Computed values

1. a-Si3N4 with 4.3 NH2/nm² and 4.3 NH/nm², (benzene)(1,3-cyclohexadiene)ruthenium adsorbed, surface cell area 1.16 nm², p = 10 Pa: transition-state theory on ωB97M-V//r2SCAN+rVV10 (remark: not checked against measurements; one patch of a glass that a learned potential made; the slab has a lower form) log10(equilibrium coverage) of the molecularly adsorbed species at 250 °C, as a fraction of sites and with reactions neglected -4.7
2. EtSH adsorbed on hydroxylated monoclinic HfO2(-111), with 2.3 terminal OH, 2.3 bridging OH and 2.3 H2O per nm², associative (non-dissociative) adsorption at 0.76 nm⁻²: RPA+rSE@PBEsol//r2SCAN+rVV10 (remark: not checked against measurements) adsorption energy E_ads (negative = exothermic) -0.96 eV
3. the reaction HCOOH* → HCO* + OH* on Ir(111) precovered with 11.6 F per nm², 1.03 nm² cell: harmonic transition-state theory on r2SCAN+rVV10//rev-vdW-DF2 (remark: the same calculation in rev-vdW-DF2 missed its lab check on clean surfaces' barriers) log10 of the rate constant of the forward reaction in s⁻¹ at 200 °C 5.6, log10 of the rate constant of the forward reaction in s⁻¹ at 300 °C 6.8, log10 of the rate constant of the forward reaction in s⁻¹ at 400 °C 7.6, common logarithm of the rate constant of the back reaction in s⁻¹ per site, at 300 °C and unit coverages 9.4
4. L12 Pd3Sc: HSE06 (remark: not checked against measurements) G/A (ballistic) across (001) 0.473 ×10¹⁵ S/m², G/A (ballistic) across (110) 0.500 ×10¹⁵ S/m², G/A (ballistic) across (111) 0.528 ×10¹⁵ S/m², ⟨G/A⟩ in the ballistic limit, averaged over all plane normals 0.501 ×10¹⁵ S/m²
5. bare Ru(0001) surface, bis(2,4-dimethylpentadienyl)ruthenium adsorbed on a full inhibitor layer of butanethiol (bound by BuSH → C4H9S* + ½ H2; 5.7 per nm²), less one molecule per cell,, supercell area of 1.57 nm²: optB88-vdW//r2SCAN+rVV10 (remark: not checked against measurements) molecular ΔE_ads (negative for binding) -0.87 eV
6. bulk Ga2O3 [C2/m], etch reaction 1/2 Ga2O3(s) + 3 HCOOH(g) → Ga(HCOO)3(g) + 1.5 H2O(g): rev-vdW-DF2//r2SCAN+rVV10 (remark: only r2SCAN+rVV10 has a lab check's verdict) ΔE_overall per atom removed 0.39 eV
7. crystalline InGaZnO4 (R3m) at a substitutional S doping level of 3.1×10²¹/cm³ (O-site fraction 6.25%), crystal with Ga and Zn in separate layers, periodic array of neutral dopants, site beside 1 Ga and 3 Zn, at the undoped r2SCAN lattice, site symmetry 3m, no spin-orbit coupling: TASK on r2SCAN geometries (remark: not checked against measurements; another form is close in energy, and other methods may prefer it) no. of free carriers per dopant (host conduction or valence band) 0.00
8. amorphous Al2O3 surface bearing 7.2 OH groups per nm², full inhibitor layer of (dimethylamino)trimethylsilane (bound by SiMe3(NMe2) + H* → SiC3H9* + C2H7N), surface cell area 1.11 nm², 2.7 molecules nm⁻²: ωB97M-V//r2SCAN+rVV10 (remark: r2SCAN+rVV10 missed its lab check on layers' densities and losses; one patch of a glass that a learned potential made; the slab has a lower form) average energy change of the reaction per molecule -1.10 eV, ΔE for re-adding the most weakly bound molecule to the layer -1.13 eV
9. amorphous 2:1:1 indium-gallium-zinc oxide, O atom (bonded to 3 In and 1 Ga; to 2 In, 1 Ga and 1 Zn without the defect; 3.74 Å from the defect) at an O vacancy holding one H (charge -1; as H on metal; the missing O was bonded to 1 In, 1 Ga and 1 Zn; nearest metals Zn at 1.9 Å, In at 2.2 Å, Ga at 2.4 Å, Ga at 3.0 Å and Ga at 3.4 Å): r2SCAN (remark: not checked against measurements; a learned potential made the glass; metals trap two of the electrons, and in HSE06 such forms are almost never as stable as charge +1; includes a lasting rearrangement of the glass; without the cell's charged background, about 0.2 eV higher per unit of positive charge; with the core hole its sign may differ) initial-state ΔBE(O 1s) vs. the O mean in the defect-free film -0.12 eV, change in the atom's initial-state O 1s binding energy on introducing the defect -0.40 eV
10. (101) surface of α-cristobalite SiO2 with a single-silanol density of 4.9 nm⁻², O atom (in C6H20Hf2N3O3; bonded to H and Hf; accepting an H bond from O) of the adsorbed product of the step Hf-O-H* + Hf(NMe2)4 → Hf-O-Hf(NMe2)3* + HNMe2 (earlier: HfCl4 binds at O-H and loses Cl as HCl, then H2O replaces the grafted group's Cl with OH, releasing HCl (three times)), adsorbed at an areal density of 0.61/nm²: r2SCAN on r2SCAN+rVV10 geometries (remark: the product may have lower forms) atoms-in-molecules (AIM) charge on O in the ground state -1.30 e, final-state Bader charge of O, including the core-hole charge -0.78 e, change in adsorbate Bader electron population from the ground state to the core-hole state (overestimates electron transfer) 0.15
11. an extra K atom in amorphous TiSi2O6, charge +1, mean over cells: DD-PBE0 on r2SCAN geometries (remark: not checked against measurements; a learned potential made the glass) effective migration barrier over 10 Å, measured from the lowest site 1.39 eV
12. Si(100)-2×1 surface saturated with H–Si–Si–OH dimers, all oriented the same way within a row, C atom (in C11H24N3Zr; bonded to H, 2 C and Zr; one of 5 alike) of reacted ZrCp(NMe2)3 (turned into C11H24N3Zr (with H from the slab, on O)), adsorbed at an areal density of 0.85/nm²: HSE06 ΔSCF on r2SCAN+rVV10 geometries (remark: its lab check passed, but had no case like this; other products may be lower) C 1s XPS binding energy referred to the vacuum level of the surface before adsorption and calibrated to a single measured peak 289.60 eV
13. amorphous In-Ga-Zn oxide (In:Ga:Zn = 4:2:3), O atom (neighbours In at 2.12 Å (which has 5 O), In at 2.16 Å (4 O), In at 2.22 Å (6 O), In at 2.47 Å (6 O); 2.79 Å from the defect) at an O vacancy (charge +1; the missing O was bonded to 3 In and 1 Zn; nearest metals Zn at 2.0 Å, In at 2.1 Å, In at 2.6 Å, In at 3.1 Å and Zn at 3.6 Å): LAK on r2SCAN geometries (remark: not checked against measurements; a learned potential made the glass; it may ionize in a larger cell; this form is never the stable one in HSE06) A_iso(¹⁷O) -114 MHz, principal ¹⁷O hyperfine coupling constant of smallest magnitude -101 MHz, ¹⁷O hyperfine coupling Ayy (intermediate-magnitude principal value) -102 MHz, largest-magnitude principal component of the oxygen-17 hyperfine interaction -138 MHz
14. amorphous InGaZnO4 surface bearing 6.9 OH groups per nm², reaction O-[C3H9Si]* + Ru(EtCp)2 → O-Ru(EtCp)* + [C3H9Si]EtCp (Ru(EtCp)2 = bis(ethylcyclopentadienyl)ruthenium) at a full inhibitor layer of (dimethylamino)trimethylsilane (bound by SiMe3(NMe2) + H* → SiC3H9* + C2H7N; 3.4 per nm²), less one molecule per cell,, surface cell area 1.16 nm², p = 10 Pa: transition-state theory on optB88-vdW//r2SCAN+rVV10 (remark: not checked against measurements; from a constrained structure, not a true saddle; one patch of a glass that a learned potential made; the final products' energy is unknown; the slab has a lower form; with estimated vibrations) log10 of the net turnover frequency in s⁻¹ at 150 °C, neglecting competing reactions -58.6, log10 of the net turnover frequency in s⁻¹ at 250 °C, neglecting competing reactions -47.8, log10 of the net turnover frequency in s⁻¹ at 350 °C, neglecting competing reactions -40.4
15. unsupported (0001) nanosheet of 7 cation layers taken from the wurtzite polymorph of ZnO (P6_3mc), before adsorption: r2SCAN+rVV10 (remark: not checked against measurements) cation sublattice layer spacing L1–L2 (L1 at the positive face of the polarization P) 2.502 Å, cation sublattice layer spacing L2–L3 (L1 at the positive face of the polarization P) 2.546 Å, cation sublattice layer spacing L3–L4 (L1 at the positive face of the polarization P) 2.545 Å, cation sublattice layer spacing L4–L5 (L1 at the positive face of the polarization P) 2.545 Å, cation sublattice layer spacing L5–L6 (L1 at the positive face of the polarization P) 2.548 Å, cation sublattice layer spacing L6–L7 (L1 at the positive face of the polarization P) 2.562 Å
16. triply Ge-backbonded Ge dangling-bond defect with additional H close to where Al2O3 meets the (001) face of germanium, 0.3 Å deep in Ge, interface 1, top Al2O3/Ge(001) interface: r2SCAN (remark: one site in one model; includes a wider rearrangement of the stack; a lower structure may be missing; not checked against measurements) passivation energy relative to H2 molecules (negative if exothermic) with the Fermi level at Ge midgap 0.61 eV
17. gaseous Hf(OMe)4(AsH3)⁻, doublet, rearranged, anion of: (arsine)tetramethoxohafnium: ωB97X-D3(BJ) shortest hafnium–oxygen distance 2.000 Å, Hf-As internuclear distance 2.900 Å
18. bare (100) face of TiN, O atom (bonded to O, and to Ti of the surface; one of 2 alike) of intact adsorbed O3, adsorbed at an areal density of 0.86/nm²: r2SCAN on r2SCAN+rVV10 geometries (remark: at best metastable, as a reacted form is lower) atoms-in-molecules (AIM) charge on O in the ground state -0.59 e, final-state Bader charge of O, including the core-hole charge -0.41 e, change in adsorbate Bader electron population from the ground state to the core-hole state (overestimates electron transfer) 0.75
19. Al3Ti [I4/mmm], boron in an interstitial position (B_i), energetically preferred site, B with 5 Al and 1 Ti neighbors: r2SCAN lowest of the three local vibrational mode energies of B (host atoms fixed) 62 meV, energy quantum of the second-highest of the three localised boron vibrations with the host held fixed 62 meV, ħω_max of the three B modes (fixed host) 62 meV
20. SiH2(NHtBu)2 adsorbed on Si0.5Ge0.5(100)-(2×1), with one H on each dimer atom, associative (non-dissociative) adsorption at 0.41 nm⁻²: r2SCAN+rVV10 (remark: not checked against measurements; one random arrangement of the alloy) adsorption energy E_ads (negative = exothermic) -0.52 eV
21. M-phase (P21/c) Hf0.5Zr0.5O2 (001) film with 6 layers of metal ions and vacuum on both sides, ordering: alternating Hf/Zr planes, biaxial strain: +3%, adsorbates: none: r2SCAN+rVV10 (remark: not checked against measurements; the k-mesh can miss a band edge) electron affinity from the bulk CBM, averaged over both surfaces 3.25 eV
22. a bilayer of α-In2Se3 (fourfold side down) on α-In2Se3 (fourfold side up) in AcBbA BcCaB stacking, under a vertical pressure of 4 GPa, sites lettered from the bottom, anions in capitals: rev-vdW-DF2 with spin-orbit coupling (remark: not checked against measurements; a layer's own planes slip at some shifts, so it may keep its form only by symmetry) Γ-point valence band edge referenced to the upper vacuum level -6.530 eV, fraction of the VBM state localized on layer 1 from the bottom 1 %, fraction of the VBM state localized on layer 2 from the bottom 99 %, CBM at Γ vs. vacuum (top surface) -6.052 eV, layer 1 character of the conduction-band minimum (bottom layer = 1) 44 %, layer 2 character of the conduction-band minimum (bottom layer = 1) 56 %
23. gas-phase dissociative ionization e⁻ + Ru(EtCp)(CO)2 → Ru(EtCp)(CO) + CO⁺ + 2 e⁻: B2GP-PLYP-D3(BJ)//ωB97X-D3(BJ) (remark: not checked against measurements) reaction threshold energy from thermochemistry at 0 K 16.51 eV
24. gaseous BCl2(OEt), name: dichloro(ethoxy)borane: ωB97X-D3(BJ) distance from the B centre to the nearest ligand Cl atom 1.756 Å, maximum centre-to-ligand B–Cl distance 1.767 Å, B-O internuclear distance 1.334 Å, θ_Cl-B-Cl 119 deg, min ∠Cl-B-O 119 deg, maximum bond angle θ(Cl-B-O) 123 deg